DFT results

According to PET-MAD-S 1.6 (machine-learned potential), SnPb3Ge4 (P3m1) has a formation energy from the elements of 0.19 eV atom⁻¹. At the PBEsol level, YAH (yttrium monoaluminate) shows a formation energy from the elements of -3.36 eV atom⁻¹. When YAlO3 (perovskite, Pnma) is measured, the formation enthalpy is -1813.4 kJ/mol (298 K). At the rSCAN level, PbCaTiSnO6 (F-43m) (remark: doubtful: it includes the strain energy of another functional's geometry) shows a formation energy from the elements of -2.51 eV atom⁻¹. According to LDA, Mg5Au (R32) (remark: doubtful: it includes the strain energy of another functional's geometry) has a formation energy from the elements of -0.22 eV atom⁻¹. At the r2SCAN level, antipolar orthorhombic zirconium(IV) oxide (remark: doubtful: it includes the strain energy of another functional's geometry) shows a formation energy from the elements of -3.78 eV atom⁻¹. Measurements on ZrO2 (monoclinic, P21/c) find a formation enthalpy of -263.1 kcal/mol (298 K). At the PBEsol level, Ta3VB4 (Pm) (remark: doubtful: it includes the strain energy of another functional's geometry) shows a formation energy from the elements of -0.84 eV atom⁻¹. According to PBE, iron diantimonide (Fmmm) (remark: not the ground state) has a formation energy from the elements of 0.18 eV atom⁻¹. Experiment gives FeSb2 (Pnnm) a formation enthalpy of -0.0522 eV/atom (298 K). At the PBE level, CdZnSSe (P3m1) shows a formation energy from the elements of -0.67 eV atom⁻¹. At the MS2 level, Sr2LaNbO6 (P4/mmm) (remark: doubtful: it includes the strain energy of another functional's geometry) shows a formation energy from the elements of -2.79 eV atom⁻¹. At the PBEsol level, TaNb3As2N2 (Pmm2) shows a formation energy from the elements of -0.71 eV atom⁻¹. At the PBE level, scandium sesquioxide (R-3) (remark: doubtful: it includes the strain energy of another functional's geometry) shows a formation energy from the elements of -3.45 eV atom⁻¹. Experiment gives Sc2O3 (C-type (bcc), Ia-3) a formation enthalpy of -1909 kJ/mol (298.15 K). According to LAK, MoTaC2 (P-3m1) has a formation energy from the elements of -0.06 eV atom⁻¹. At the revPBE level, Al3B5N8 (C2) (remark: doubtful: it includes the strain energy of another functional's geometry) shows a formation energy from the elements of -0.90 eV atom⁻¹. At the r2SCAN level, Ba2SnTiO6 (Amm2) shows a formation energy from the elements of -2.98 eV atom⁻¹. According to PBE+U, Pb2SnV6O18 (R3m) has a formation energy from the elements of -2.18 eV atom⁻¹. According to r2SCAN, In3GaAl2P6 (P3m1) (remark: doubtful: it includes the strain energy of another functional's geometry) has a formation energy from the elements of -0.49 eV atom⁻¹. According to LDA, SbNbP2Cl2 (P-6m2) has a formation energy from the elements of -0.30 eV atom⁻¹. At the PET-OMat-S (machine-learned potential) level, LuMnNi4In2 (R-3m) shows a formation energy from the elements of -0.24 eV atom⁻¹. According to PBE, W2Mo2S3Se5 (Pm) (remark: doubtful: it includes the strain energy of another functional's geometry) has a formation energy from the elements of -0.71 eV atom⁻¹. At the PBE level, Cs2PbZnBr6 (Pmm2) shows a formation energy from the elements of -1.59 eV atom⁻¹. At the PBEsol+D3 level, diantimony trisulfide (C2/m) (remark: doubtful: it includes the strain energy of another functional's geometry) shows a formation energy from the elements of -0.37 eV atom⁻¹. In the lab, Sb2S3 (orange) shows a formation enthalpy of -147.3 kJ/mol. At the SCAN level, LaSnAlTiO6 (F-43m) shows a formation energy from the elements of -3.07 eV atom⁻¹. At the LDA level, Sn2Ge5Si5 (P1) (remark: doubtful: it includes the strain energy of another functional's geometry) shows a formation energy from the elements of 0.09 eV atom⁻¹. According to PBEsol, NiAg (Cmmm) has a formation energy from the elements of 0.32 eV atom⁻¹. At the PBE level, RuIrCo2 (P4/mmm) (remark: doubtful: it includes the strain energy of another functional's geometry) shows a formation energy from the elements of 0.11 eV atom⁻¹. At the LDA level, In3Ga4P7 (R3m) (remark: doubtful: it includes the strain energy of another functional's geometry) shows a formation energy from the elements of -0.29 eV atom⁻¹. According to PBEsol, PdAu (R-3m) has a formation energy from the elements of -0.06 eV atom⁻¹. At the PET-OMat-S (machine-learned potential) level, InGa2AlSb4 (Pmm2) shows a formation energy from the elements of -0.12 eV atom⁻¹. According to PBEsol, Cr2Ga (I4/mmm) has a formation energy from the elements of -0.06 eV atom⁻¹. At the LDA level, Sr2RuSnO6 (I4/m) shows a formation energy from the elements of -2.37 eV atom⁻¹. At the r2SCAN level, PbSn4Te5 (I4/mmm) shows a formation energy from the elements of -0.31 eV atom⁻¹. According to PBE, Fe6PdPt (P4/mmm) (remark: doubtful: it includes the strain energy of another functional's geometry) has a formation energy from the elements of 0.02 eV atom⁻¹.